optB86b-vdW run on bilayer of GaSe-type GaInS2 (S-In-Ga-S from the bottom) on PtSe2 midway between AbC AccA and AbC BaaB stacking, stacking order: bottom → top, anions: uppercase, in-plane lattices: strained to match (remark: not checked against measurements) finished: electrostatic potential of the top vacuum region relative to the bottom one = 369.6 mV
r2SCAN-D4//ωB97X-D3(BJ) run on the gas-phase ion-pair formation e⁻ + AsCl2(NiPr2) → AsCl(NiPr2)⁺ + Cl⁻ + e⁻ (remark: not checked against measurements) finished: reaction threshold energy from thermochemistry at 0 K = 6.27 eV
r2SCAN+rVV10 run on hydroxylated α-Al₂O₃(0001) (15.3 bridging OH/nm²), band of the rock of CH3 bonded to C (mixed with the bend of OH bonded to two Al; 5 modes per cell) at the reacting site after the step Ru(dmbd)(CO)3 → Ru(dmbd)(CO)2* + CO (dmbd = 2,3-dimethylbutadiene), cell area 1.4 nm² (remark: not checked against measurements; the product may have lower forms) finished: infrared intensity I⊥ (per cell, field perpendicular to the surface plane) = 26 km/mol
r²SCAN run on In-Ga-Zn oxide (amorphous, 4:1:1 metal atomic ratio), O atom (bonded to 3 In and 1 Zn; 3.57 Å from the defect) at interstitial H (charge +1; as a hydroxyl; nearest metals In at 2.5 Å, In at 2.5 Å, In at 2.8 Å, In at 3.0 Å and In at 3.3 Å) (remark: not checked against measurements; a learned potential made the glass; without the cell's charged background, about 0.2 eV higher per unit of positive charge; with the core hole its sign may differ) finished: O 1s XPS binding energy shift (initial-state approximation) referenced to the mean of all O sites in the defect-free film = 0.31 eV, change in the atom's initial-state O 1s binding energy on introducing the defect = 0.10 eV
harmonic transition-state theory on r2SCAN+rVV10//rev-vdW-DF2 run on the reaction Ni(CH2CHCH2)(Cp)* → Ni(CH2CHCH2)* + (Cp)* on Ni/Si-terminated NiSi(111) precovered with 3.5 CH3 per nm², 1.16 nm² cell (remark: the same calculation in rev-vdW-DF2 missed its lab check on clean surfaces' barriers; the barrier may be far too high, as the path may not begin at the reactant's lowest pose; the layer rearranges into a higher form than its reference, and a lower one may exist; may be too fast, as any rise to the separated fragments isn't counted) finished: log10 of the reactive sticking probability at 300 °C, assuming no blocking by the layer = -1.6
HSE06 run on B-Nb₂O₅ (C2/c), K at the Nb position finished: highest stable charge state = 4 e, lowest stable defect charge state = -4 e
HSE06 on r2SCAN geometries run on In-Ga-Zn oxide (amorphous, 5:1:6 metal atomic ratio), O atom (bonded to 2 In, 1 Ga and 1 Zn; 2.37 Å from the defect) at interstitial H (charge +1; as a hydroxyl; nearest metals In at 2.6 Å, In at 2.7 Å, In at 2.7 Å, Zn at 2.9 Å and Ga at 2.9 Å) (remark: such values missed their lab check; a learned potential made the glass; includes a lasting rearrangement of the glass) finished: ¹⁷O quadrupole coupling C_Q (eQV_zz/h) = 4.00 MHz
PBE0-D3(BJ)/SMD//B3LYP-D4 run on NH₃-facilitated water attack on cluster-modeled SiGe (GeH₂(OH)-SiH₃) with Ge-Si bond rupture in an aqueous medium, plus 3 explicit H2O, etchant conc. 1 M, proceeding associatively on a path other than the lowest found (remark: this method missed its lab check; ωB97M-V's barriers for Ge and SiGe are far above those from measured etch rates) finished: Gibbs energy of activation at 25 °C taken as the largest increase from the reactants or any preceding minimum = 120.3 kJ mol⁻¹
BEEF-vdW on rev-vdW-DF2 geometries run on uncoated RuO₂(110) substrate, ordered monolayer of the phosphonic acid C4H11O3P (R-PO(OH)2 → RPO3H* + H*, R = butyl, H* on a surface anion), molecular coverage 3.4 nm⁻², 2 per periodic cell (remark: not checked against measurements; r2SCAN+rVV10's magnetism here may be an artefact; a proton has passed between the heads, so the equation gives their average form; without spin, though the layer may be magnetic) finished: reaction energy per molecule relative to the uncoated surface and gas-phase molecules (negative = favorable) = -2.60 eV
r2SCAN with a full core hole run on amorphous phase of InGaZnO₄ (3 K/ps quench), mean spectrum of 64 random O atoms, non-defective, convolved with a 1 eV broadening function, energies calibrated using the peak observed for ZnO (remark: such values missed their lab check; a learned potential made the glass) finished: onset energy of the oxygen K-edge NEXAFS spectrum at the 0.25 Mb level = 532.08 eV, centre of gravity of the oxygen K-edge X-ray absorption spectrum over 528–548 eV = 538.54 eV, photon energy at the only peak of the oxygen K-edge X-ray absorption spectrum = 534.5 eV
LAK ΔSCF on r2SCAN geometries run on In-Ga-Zn oxide (amorphous, 3:1:1 metal atomic ratio), O atom (neighbours Zn at 2.12 Å (which has 4 O), In at 2.12 Å (4 O), In at 2.14 Å (4 O), In at 2.18 Å (6 O); 1.92 Å from the defect) at an O vacancy holding one H (charge +1; as H on metal; the missing O was bonded to 3 In and 1 Zn; nearest metals In at 2.1 Å, In at 2.2 Å, Zn at 2.2 Å, In at 2.4 Å and Ga at 2.9 Å) (remark: not checked against measurements; a learned potential made the glass; without the cell's charged background, about 0.2 eV higher per unit of positive charge) finished: O 1s core-level binding energy shift relative to the O average in the defect-free film = -0.05 eV
rev-vdW-DF2 run on clean Co(0001), band of the bend of CH bonded to two C (mixed with the bend of CH bonded to two C and two Co; the highest in wavenumber of 3 such; one mode per cell) at the reacting site after the step aniline → NHPh* + H* (aniline dissociates at a bond to H), cell area 0.8 nm² (remark: such values missed their lab check in r2SCAN+rVV10; the product may have lower forms) finished: harmonic vibrational wavenumber ν̃ = 954 1/cm